* TiPt4S4Se6 (P3m1, trigonal): HSE12s density of states within about 0.4 eV of the Fermi level 0.092 states/eV per atom
* Ti4CoGe3 (I4/mcm, tetragonal): PBEsol density of states within about 0.4 eV of the Fermi level 1.017 states/eV per atom, shear modulus (Hill average) 59.93 GPa, Young's modulus (Hill average) 159.4 GPa, elastic constant C11 285.6 GPa, elastic constant C12 119.9 GPa, elastic constant C13 74.51 GPa
* WVS2Se2 (P1), As substituting for S (site 4 of 4), 1 in 8: rVV10 density of states within about 0.4 eV of the Fermi level 0.640 states/eV per atom
* Hf2TaS5Te (P3m1), neutral Hf-on-Ta antisite, 36-atom cell: LDA (remark: doubtful) density of states within about 0.4 eV of the Fermi level 0.331 states/eV per atom
* Ti4ZnN3 (P63/mmc, hexagonal), Al substitutional on Zn (Al_Zn), with 25% aluminum: r²SCAN-L density of states within about 0.4 eV of the Fermi level 0.432 states/eV per atom
* CaMgAl (P-62m, hexagonal), In substitutional on Al (In_Al) (next to 6 Ca and 3 Mg), substituted fraction x = 1/9: PBEsol density of states within about 0.4 eV of the Fermi level 0.533 states/eV per atom
* Cs2ZnF5 (P4/mmm, tetragonal), neutral vacant Cs site (Va_Cs), simulation box of 32 atoms: r²SCAN (remark: doubtful: the average over energy may be far from the value at the Fermi level itself, and can even change the other way) density of states within about 0.4 eV of the Fermi level 0.572 states/eV per atom
* Zr5SeO7 (R3m, rhombohedral): MVS density of states within about 0.4 eV of the Fermi level 0.259 states/eV per atom
* Sn3Si4C3 (P1), neutral C vacancy (site 3 of 3), 30-atom cell: r²SCAN+D3(BJ)-ATM density of states within about 0.4 eV of the Fermi level 0.237 states/eV per atom
* Ca2La2InSnGe4 (P2/m, monoclinic): HSE06 density of states within about 0.4 eV of the Fermi level 0.281 states/eV per atom
* Mn2CoSn (F-43m, cubic), Mo substitutional on Mn (Mo_Mn) (next to 4 Co and 4 Mn), substituted fraction x = 1/16: r²SCAN density of states within about 0.4 eV of the Fermi level 0.780 states/eV per atom, spin polarisation near the Fermi level -42.55 %, net spin moment of the cell 61.56 μB, largest spin moment on one atom 3.600 μB
* rock-salt ScP (Fm-3m, cubic): PBEsol density of states within about 0.4 eV of the Fermi level 0.146 states/eV per atom